Computed values

compound, case, method, remark, result
amorphous phase of In-Ga-Zn-O with 3:2:1 cation stoichiometry, "Ga atom (bonded to 4 O; to 5 O without the defect; 3.43 Å from the defect) at interstitial H (charge -1; as a hydroxyl; nearest metals Ga at 2.4 Å, In at 2.8 Å, In at 3.0 Å, In at 3.2 Å and Ga at 3.2 Å)", HSE06 on r2SCAN geometries, "such values missed their lab check; a learned potential made the glass; it may ionize in a larger cell; metals trap two of the electrons, and in HSE06 such forms are almost never as stable as charge +1; includes a lasting rearrangement of the glass", NQCC C_Q for Ga-71 20.0 MHz
amorphous Ga-Zn oxide (Ga:Zn = 2:1), "Ga atom (bonded to 4 O at 1.81 to 1.86 Å), defect-free, quenched sample 8", r2SCAN, "such values missed their lab check; a learned potential made the glass; the sign means little, as η is near 1", NQCC C_Q for Ga-71 9.7 MHz; quadrupolar asymmetry 0.94
amorphous phase of In-Ga-Zn-O with 1:4:1 cation stoichiometry, "Ga atom (bonded to 4 O; to 5 O without the defect; 2.46 Å from the defect) at interstitial H (charge -1; as a hydroxyl; nearest metals Ga at 2.4 Å, In at 2.4 Å, Ga at 2.5 Å, Zn at 2.6 Å and Ga at 2.7 Å)", r2SCAN, "such values missed their lab check; a learned potential made the glass; metals trap two of the electrons, and in HSE06 such forms are almost never as stable as charge +1", NQCC C_Q for Ga-71 15.7 MHz; quadrupolar asymmetry 0.59
amorphous In-Ga-Zn oxide (In:Ga:Zn = 1:3:2), "Ga atom (bonded to 4 O at 1.82 to 1.90 Å), defect-free, quenched sample 6", r2SCAN, such values missed their lab check; a learned potential made the glass, NQCC C_Q for Ga-71 15.4 MHz; quadrupolar asymmetry 0.67
amorphous Ga2O3, "Ga atom (bonded to 4 O; 2.46 Å from the defect) at interstitial H (charge +1; as a hydroxyl; nearest metals Ga at 2.4 Å, Ga at 2.5 Å, Ga at 2.5 Å, Ga at 2.6 Å and Ga at 3.0 Å)", r2SCAN, such values missed their lab check; a learned potential made the glass, NQCC C_Q for Ga-71 -7.5 MHz; quadrupolar asymmetry 0.34
amorphous Ga-Zn mixed oxide with a molar Ga-to-Zn ratio of 5:1, "Ga atom (bonded to 4 O; 2.47 Å from the defect) at an O vacancy holding one H (charge +1; as H on metal; the missing O was bonded to 3 Ga; nearest metals Ga at 1.7 Å, Ga at 2.3 Å, Ga at 2.5 Å, Ga at 2.9 Å and Ga at 3.3 Å)", r2SCAN, such values missed their lab check; a learned potential made the glass, NQCC C_Q for Ga-71 20.7 MHz; quadrupolar asymmetry 0.21
amorphous phase of In-Ga-Zn-O with 2:1:2 cation stoichiometry, "Ga atom (bonded to 5 O; 2.75 Å from the defect) at an O vacancy with one H 3.2 Å away (charge -1; as H on metal; the missing O was bonded to 1 In, 1 Ga and 2 Zn; the metals nearest to the vacant site are Ga at 1.5 Å, In at 1.9 Å, Zn at 2.2 Å, In at 3.0 Å and In at 3.6 Å)", HSE06 on r2SCAN geometries, "such values missed their lab check; a learned potential made the glass; metals trap two of the electrons, and in HSE06 such forms are almost never as stable as charge +1", NQCC C_Q for Ga-71 24.2 MHz
amorphous In-Ga mixed oxide with a molar In-to-Ga ratio of 1:1, "Ga atom (bonded to 5 O at 1.86 to 2.13 Å), pristine structure from quench run 6", r2SCAN, such values missed their lab check; a learned potential made the glass, NQCC C_Q for Ga-71 12.0 MHz; quadrupolar asymmetry 0.56